compound & space group & case & theory & remark & result \\
\hline
dissociation of adsorbed CH$_3$OH into adsorbed CH$_3$O and H on Ir(211) at an EtCp precoverage of 1.6 nm⁻² & - & 1.82 nm² cell & rev-vdW-DF2 & - & oxygen-hydrogen distance in the activated complex (bond being broken) 1.35 Å; ν$_{imag}$ of the transition state (magnitude, slab frozen) 1127 cm-1; q$_{Bader}$(ads) at the TS -0.20 e; ZPE correction to E$_a$,fwd -0.20 eV \\
Mo & Im-3m & Sc on Mo's site & optB86b-vdW on r2SCAN geometries & not checked against measurements & solution energy of Sc relative to bulk Sc -0.23 eV \\
monoclinic zirconium oxide & - & gold dopant on a zirconium site, charge +2, spin 1/2, about C1 symmetry, nucleus: O with 3 Zr at 2.07 to 2.13 Å, 2.66 Å from the atom with the most spin & PBEsol on HSE06 geometries & the sign means little, as η is near 1 & ¹⁷O quadrupole coupling constant -1.24 MHz \\
zinc blende aluminium phosphide & - & chromium dopant on an aluminum site, charge +1, 2 unpaired electrons, no free-carrier scattering, 1e20 defects/cm³ & r2SCAN + T-matrix and Boltzmann transport & this method missed its lab check on dopants that give free carriers; the defect's scattering is probably a little low; leaves out scattering by the defect's spin or reorientation & average defect scattering rate of 1 THz phonons from the force-constant difference alone 0.051 ns⁻¹; average defect scattering rate of 1.5 THz phonons from the force-constant difference alone 0.28 ns⁻¹; average defect scattering rate of 2 THz phonons from the force-constant difference alone 0.94 ns⁻¹; average defect scattering rate of 3 THz phonons from the force-constant difference alone 5.0 ns⁻¹; average defect scattering rate of 4 THz phonons from the force-constant difference alone 20 ns⁻¹; average defect scattering rate of 6 THz phonons from the force-constant difference alone 43 ns⁻¹ \\
Mg+Si co-substituted rocksalt Al$_{0.67}$Sc$_{0.33}$N (cation-site fractions: 4.17% Mg, 4.17% Si) & - & stress-free, one quasi-random Al28Sc16Si2Mg2N48 cell & r2SCAN+rVV10 & - & unit-cell volume per cation site 18.75 Å3 \\
diamond cubic silicon & Fd$\bar{3}$m, cubic & complex formed by an antimony substitutional and a gold substitutional, in its lowest form at each charge & DFT-r2SCAN & the spin is unsure & acceptor level (0/-1) above E$_v$ 0.58 eV; ∂(ε(0/-1) − E$_{VBM}$)/∂P 4 meV/GPa; pressure coefficient of E$_C$ − ε(0/-1) -21 meV/GPa \\
amorphous In-Zn-O with In:Zn = 5:1 & - & In atom (bonded to 5 O at 2.00 to 2.21 Å), defect-free, quenched sample 6 & r2SCAN with semicore states & such values missed their lab check, which had only other elements; a learned potential made the glass & ¹¹⁵In C_Q 367 MHz \\
OSG (SiCOH) with one methyl group per Si atom (modeled as Si$_{22}$C$_{22}$O$_{33}$H$_{66}$) & - & reaction Si-CH3 + H2S → Si-SH + CH4 of one molecule with one Si-CH3 bond, at one 1.84 Å bond picked for a low transition state, with the attacked Si bonded to 3 O and 1 C, and the leaving C to 3 H and 1 Si at angles of 111°, 111° and 112° to the bond, with the molecule beside it, before it reacts & r2SCAN+rVV10 & the glass is a bond-switching model & Bader effective charge of the Si being attacked 3.14 e; QTAIM charge of the leaving C atom -0.74 e; QTAIM charge of the molecule's S atom 0.00 e; partial charge (Bader) on the transferred H 0.03 e \\
Zr–O bond cleavage in Zr(OH)$_3$-OZr(OH)$_3$ (a cluster model of ZrO$_2$) by OH⁻ in aqueous solution & - & 1 further explicit water, etchant at 1 mol/L, hydrolysis & PBE0-D3(BJ)/SMD//B3LYP-D4 & this method missed its lab check; the metal has fewer neighbors than in many solids, so may react far more easily than its film; the metal may hold too few waters; with so few waters the barrier may be far off; ωB97M-V's barriers on metals are below measured ones; forms with a further bridge, which can be much lower, were left out & ΔG‡(25 °C, largest rise from reactants or any earlier minimum) 49.8 kJ/mol; log10 of the per-bond transition state theory rate in s⁻¹ at 25 °C in 1 M etchant 4.1 \\
amorphous phase of In-Ga-Zn-O with 1:1:2 cation stoichiometry & - & O atom (neighbours Ga at 1.84 Å (which has 4 O), Ga at 1.85 Å (4 O), Zn at 2.01 Å (4 O)), defect-free, quenched sample 7, 1 eV broadening, energy scale calibrated to ZnO's measured peak & r2SCAN with half a core hole & such values missed their lab check; a learned potential made the glass & O K-edge XANES onset energy at σ = 0.25 Mb 532.66 eV; absorption-weighted mean photon energy ⟨E⟩ at the O K edge from 528 to 548 eV 539.24 eV; position of the 1st of 4 absorption peaks at the O K edge 535.2 eV; position of the 2nd of 4 oxygen K-edge absorption peaks 537.1 eV; position of the 3rd of 4 oxygen K-edge X-ray absorption peaks 544.2 eV; O K-edge NEXAFS peak position (4th of 4) 546.6 eV \\
gas-phase oxidative addition MoHCp(CO)2 + SiH2Cl2 → MoH2(SiHCl2)Cp(CO)2 & - & - & r2SCAN-D4//ωB97X-D3(BJ) & the same calculation in ωB97M-V missed its lab check on transition metals' reaction enthalpies; the bond is only partly broken in the product & enthalpy of reaction at 298 K -166.6 kJ/mol \\
ferroelectric orthorhombic hafnium dioxide & - & complex formed by a tantalum dopant on a hafnium site and a nitrogen dopant on an oxygen site, charge 0, at a 4-fold site of O, C1 symmetry, local vibrational mode: the only one & DFT-r2SCAN & may lie within the host's longitudinal optical band & fraction of the mode's kinetic energy localized on the defect's N atom 0.55; normalized kinetic energy distribution (KED) weight in the mode for a neighboring O atom 2.49 Å away from the defect's N 0.17; squared amplitude of the normalized mass-weighted eigenvector on an O atom close to the defect 0.07; normalized kinetic energy distribution (KED) weight in the mode for a neighboring O atom 2.51 Å away from the defect's N 0.03; normalized kinetic energy distribution (KED) weight in the mode for a neighboring O atom 2.61 Å away from the defect's N 0.02 \\
amorphous In-Ga oxide (In:Ga = 3:1) & - & In atom (bonded to 6 O; 3.96 Å from the defect) at an O vacancy holding two H (charge +2; as one H on metal and a hydroxyl; the missing O was bonded to 3 In and 1 Ga; nearest metals In at 2.1 Å, Ga at 2.2 Å, In at 2.2 Å, In at 2.5 Å and In at 3.4 Å) & LAK on r2SCAN geometries & such values missed their lab check, which had only other elements; a learned potential made the glass & ¹¹⁵In C_Q -248 MHz \\
gaseous Co(EtCp)H & - & name: (ethylcyclopentadienyl)hydridocobalt & G0W0@ωB97X-D3(BJ)//ωB97X-D3(BJ) & not checked against measurements & ionization energy of occupied level 19, counted from the highest, degenerate levels grouped 13.8 eV; ionization energy of occupied level 20, counted from the highest, degenerate levels grouped 13.8 eV; ionization energy of occupied level 21, counted from the highest, degenerate levels grouped 13.9 eV; ionization energy of occupied level 22, counted from the highest, degenerate levels grouped 13.9 eV; ionization energy of occupied level 23, counted from the highest, degenerate levels grouped 13.9 eV; ionization energy of occupied level 24, counted from the highest, degenerate levels grouped 14.7 eV \\
splitting of surface-bound CH$_3$CH$_2$OH into surface-bound CH$_2$CH$_2$OH and one hydrogen adatom on rhodium (111) precovered with methylcyclopentadienyl at an areal density of 1.9 nm⁻² & - & 1.57 nm² cell & RPBE//rev-vdW-DF2 & - & activation energy of the reverse reaction from the separately adsorbed products 0.61 eV \\
(0001) surface of β-Si$_3$N$_4$ covered with NH$_2$ (6.0 nm⁻²) and NH (6.0 nm⁻²) & - & reaction N-H* + TiF4 → N-TiF3* + HF (first ligand exchange), 1.50 nm² cell & r2SCAN+rVV10 & not checked against measurements & ΔE$_{ads}$ of the pre-reaction complex (negative when bound) -1.27 eV; overall reaction energy ΔE (isolated reactants → isolated products) 0.44 eV; E(separated products) − E(separated reactants) at the best site found 0.31 eV; net energy change for adsorption plus surface reaction, starting from separated reactants and excluding product desorption 0.15 eV; energy cost of releasing the product molecule from the surface into the gas phase 0.29 eV \\
interstitial H near the Ge(001)/Al$_2$O$_3$ interface & - & 1.8 Å into the amorphous Al2O3 from interface 1, the upper (001) face of Ge against Al2O3, bonded to 1 O at charge +1, bonded to 1 O at charge -1, Fermi level at the VBM of Ge, against H2 molecules & DFT-r2SCAN & one site in one model; not checked against measurements & defect formation energy in charge state +1 -0.66 eV \\
single Co interstitial in amorphous SiO$_2$ containing one OH group for every six Si atoms & - & charge 0, mean over cells & r2SCAN+rVV10 on r2SCAN geometries & not checked against measurements; the glass is a bond-switching model; a saddle is unconfirmed; a lower path may be missing & activation barrier for moving 10 Å from the ground-state site 2.20 eV \\
one S atom on suspended monolayer h-BN with a tetravacancy from removing one N and its three nearest neighbours, its 6 edge atoms each passivated by one H & - & where it lands & r2SCAN+rVV10 & - & d$_⊥$ from the sheet midplane 1.95 Å; AIM atomic charge q(S) -0.26 e; μ_S (PAW sphere) 0.00 μB; smallest separation between the guest sulfur and any nitrogen atom of the host sheet 1.86 Å; largest atomic shift in the 2D host lattice 0.58 Å; net magnetic moment 0.00 μB \\
β-gallia & C2/m, monoclinic & vanadium dopant on a gallium site, on the Ga site with 4 O neighbours at a mean 1.84 Å, net spin 0 μB at charge +2 and 1 μB at charge +1, in a metastable form at charge +1 & DFT-r2SCAN & the host also self-traps holes; such energies were too low in their lab check & photon energy of vertical emission on hole capture at charge +1, if radiative 0.35 eV; vertical photoionization energy for hole emission from charge state +2 2.65 eV \\
single interstitial Bi atom in a-Ni$_{60}$Nb$_{40}$ & - & relaxed from the largest voids, mean over sites & DFT-r2SCAN & a learned potential made the glass & QTAIM charge of Bi at the saddle point of the hop with the smallest migration barrier -0.24 e; volume enclosed by the zero-flux surfaces around Bi at the lowest-barrier hop's saddle point 21.0 Å3; atomic magnetic moment of Bi at the saddle of the minimum-barrier hop 0 μB; d$_{min}$(Bi–X), X = any atom, at the lowest-energy-barrier saddle point 2.45 Å \\
amorphous phase of In-Ga-Zn-O with 1:3:6 cation stoichiometry & - & Ga atom (bonded to 4 O; 3.40 Å from the defect) at interstitial H (charge -1; as H on metal; nearest metals Zn at 1.6 Å, Zn at 1.7 Å, Zn at 2.9 Å, Zn at 3.1 Å and Zn at 3.2 Å) & DFT-r2SCAN & not checked against measurements; a learned potential made the glass; usually not the lowest form at this charge; includes a lasting rearrangement of the glass; without the cell's charged background, about 0.2 eV higher per unit of positive charge; with the core hole its sign may differ & initial-state contribution to the Ga 1s binding energy shift from the average over Ga atoms in the defect-free film -0.02 eV; initial-state gallium 1s core-electron binding energy minus that of the same atom without the defect -0.11 eV \\
substitutional lanthanum on an zirconium site in a-ZrB$_2$ & - & mean over sites & PBEsol on r2SCAN geometries & not checked against measurements; a learned potential made the glass; sites were chosen for an easy hop of the host's atom & binding energy with an adjacent zirconium vacancy, positive when binding is favorable 0.52 eV; activation barrier for a jump into an adjacent vacant Zr site 0.61 eV; activation energy offset from zirconium self-diffusion by vacancy hopping (migration energy difference minus vacancy binding energy) -1.53 eV \\
a Si dangling bond (backed by three Si) near the interface of HfSiO4 on Si(001) & - & 0.6 Å into the Si from interface 1, the upper (001) face of Si against HfSiO4, total charge 0, reaction: among the atoms of Si• + HCl, a step that breaks Cl-H and forms Si-H & r2SCAN+rVV10 & one path at one site in one model; a more direct path may be much lower; not checked against measurements & TS energy referenced to the separated reactants, neutral dangling bond and gas-phase HCl 0.21 eV \\